First-principles data

Calculations on SrNiBr6 in #166 (at the lattice parameters of RaNiBr6) with DFT-PBEsol yield a density of electronic states g(E) within roughly 0.2 eV on either side of the Fermi level of 0.395 states/eV per atom.
With DFT-PBEsol, we obtain for Ta3RuCN3 in #6 a density of electronic states g(E) within roughly 0.2 eV on either side of the Fermi level of 0.220 states/eV per atom, an isotropic shear modulus μ (Hill approximation) of 179.7 GPa, a modulus of elasticity (Hill average) of 451.3 GPa, a Hill-averaged Poisson ratio of 0.255, a polycrystalline longitudinal elastic wave velocity vl of 6.343 km/s and a vt (polycrystal) of 3.636 km/s.
Calculations on Ti2Ru3IrAl2 in P4/mmm with DFT (LDA) yield a density of electronic states g(E) within roughly 0.2 eV on either side of the Fermi level of 0.297 states/eV per atom.
Calculations on La2ZnCd in Pmm2 with DFT-r2SCAN yield a density of electronic states g(E) within roughly 0.2 eV on either side of the Fermi level of 1.001 states/eV per atom, a ⟨vF⟩ of 2.919 10⁵ m/s, an intraband plasma frequency ωp (isotropic average) of 3.709 eV and a mean ρ0 × λ over crystal directions of 15.28 10⁻¹⁶ Ω m².
Calculations on Ru5Pt in #189 with DFT (LDA) yield a density of electronic states g(E) within roughly 0.2 eV on either side of the Fermi level of 0.843 states/eV per atom.
With DFT-r2SCAN, we obtain for FeCo4Mn in #191 (ε_[0001] = -1.2%, uniaxial) (remark: doubtful) a density of electronic states g(E) within roughly 0.2 eV on either side of the Fermi level of 0.809 states/eV per atom, a degree of spin polarisation around EF of -46.18 %, a maximum spin magnetic moment on a single atom of 3.843 μ_B, a strain energy per atom of 0.481 meV/atom and a σ (uniaxial, tension positive) of -2.194 GPa.
Calculations on Sc3GaO in #47 with rev-vdW-DF2 yield a density of electronic states g(E) within roughly 0.2 eV on either side of the Fermi level of 0.558 states/eV per atom.
Calculations on Ga3NPSb in #156 (6 GPa) with DFT (LDA) (remark: doubtful) yield a density of electronic states g(E) within roughly 0.2 eV on either side of the Fermi level of 0.202 states/eV per atom.
Calculations on Hf3Si in #139 with WC yield a density of electronic states g(E) within roughly 0.2 eV on either side of the Fermi level of 0.749 states/eV per atom and a ⟨vF⟩ of 3.525 10⁵ m/s.
Calculations on LaSc3N4 in #123 with DFT-HSE06 yield a density of electronic states g(E) within roughly 0.2 eV on either side of the Fermi level of 0.087 states/eV per atom.
Calculations on Ta2NiIrPt2Zn2 in C222 (-0.8% biaxial strain in the (001) plane) with rev-vdW-DF2 yield a density of electronic states g(E) within roughly 0.2 eV on either side of the Fermi level of 0.622 states/eV per atom.
With DFT-HSE06, we obtain for Nb2Si in P63/mmc a density of electronic states g(E) within roughly 0.2 eV on either side of the Fermi level of 0.650 states/eV per atom.
With r2SCAN+rVV10, we obtain for Sn2Se3 in #164 a density of electronic states g(E) within roughly 0.2 eV on either side of the Fermi level of 0.378 states/eV per atom.
With DFT (LDA), we obtain for Al2PtPd in #123 (at the lattice parameters of Mg2PtPd) a density of electronic states g(E) within roughly 0.2 eV on either side of the Fermi level of 0.415 states/eV per atom and a ⟨vF⟩ of 6.630 10⁵ m/s.
With r2SCAN+rVV10, we obtain for TaMo2N in #12 (at the lattice parameters of TaV2N) a density of electronic states g(E) within roughly 0.2 eV on either side of the Fermi level of 0.467 states/eV per atom and a ⟨vF⟩ of 5.890 10⁵ m/s.
Calculations on eta-Ti3N2 (20 GPa) with DFT-HSE06 yield a density of electronic states g(E) within roughly 0.2 eV on either side of the Fermi level of 0.238 states/eV per atom.
Calculations on Sc3IrGa2AlGe2 in #38 with DFT-HSE06 yield a density of electronic states g(E) within roughly 0.2 eV on either side of the Fermi level of 0.214 states/eV per atom.
With LDA+SOC, we obtain for MgScHf in I4mm a density of electronic states g(E) within roughly 0.2 eV on either side of the Fermi level of 0.744 states/eV per atom and a ⟨vF⟩ of 2.782 10⁵ m/s.
With DFT-r2SCAN, we obtain for VAu2 in #71 (remark: not the ground state; doubtful: it relaxed to a cell whose proportions differ from the given one's by over 8%) a density of electronic states g(E) within roughly 0.2 eV on either side of the Fermi level of 0.647 states/eV per atom, a ⟨vF⟩ of 3.484 10⁵ m/s, a degree of spin polarisation around EF of 53.90 %, an isotropic shear modulus μ (Hill approximation) of 38.54 GPa, a modulus of elasticity (Hill average) of 105.9 GPa and a maximum spin magnetic moment on a single atom of 2.109 μ_B.
With v2-sregTM, we obtain for HfNbCr4 in F-43m (+3% biaxial strain in the (110) plane) a density of electronic states g(E) within roughly 0.2 eV on either side of the Fermi level of 0.657 states/eV per atom.
Calculations on W4MoC5 in #38 with AM05 yield a density of electronic states g(E) within roughly 0.2 eV on either side of the Fermi level of 0.162 states/eV per atom.
With WC, we obtain for LiScCuAl in #216 (at the lattice parameters of LiScAuAl) a density of electronic states g(E) within roughly 0.2 eV on either side of the Fermi level of 0.189 states/eV per atom and a ⟨vF⟩ of 3.146 10⁵ m/s.
With r2SCAN-L, we obtain for Hf2CoZnGe2 in #156 a density of electronic states g(E) within roughly 0.2 eV on either side of the Fermi level of 0.557 states/eV per atom.
Calculations on Y2Pt2Ni in #71 with DFT-r2SCAN (remark: doubtful: the average over energy may be far from the value at the Fermi level itself, and can even change the other way) yield a density of electronic states g(E) within roughly 0.2 eV on either side of the Fermi level of 0.870 states/eV per atom.